First-principles data

Task: estimate the rev-vdW-DF2 result for In₅BN₆ (space group P3m1, trigonal) (remark: doubtful: it includes the strain energy of another functional's geometry).
Answer: energy of formation 0.15 eV per atom

Q: What does LDA give for Sn₂SrCaZr₄O₁₂ (space group I4/mmm, tetragonal)?
A: The energy of formation is -3.10 eV per atom.